DFT results

| Crystal | Space group | Case | Functional | Quadrupole coupling eQVzz/h of ¹⁷O [MHz] | Net spin on the atom (in its Voronoi cell) [electrons] |
|---|---|---|---|---|---|
| monoclinic HfO2 | P21/c | Tc on the Hf site, charge -2, spin 1/2, about C1 symmetry, nucleus: O with 2 Hf at 1.98 to 2.08 Å and 1 Tc at 2.08 Å, 2.08 Å from the atom with the most spin | r2SCAN on HSE06 geometries | -1.62 | 0.025 |